beta-Si3N4, N self-interstitial (N_i), charge +2, spin 1/2, about Cs symmetry, nucleus: Si with 4 N at 1.67 to 1.94 Å, 2.68 Å from the atom with the most spin by DD-PBE0 on HSE06 geometries → net spin on the atom (in its Voronoi cell) 0.035 electrons
monoclinic HfO2, vacancy-F pair (V_O–F_O), charge -2, spin 1/2, on the O site with 4 Hf at a mean 2.20 Å and the O site with 3 Hf at a mean 2.08 Å, about C1 symmetry, nucleus: Hf with 7 O at 2.06 to 2.23 Å, 3.95 Å from the atom with the most spin by DD-PBE0 on HSE06 geometries → net spin on the atom (in its Voronoi cell) 0.022 electrons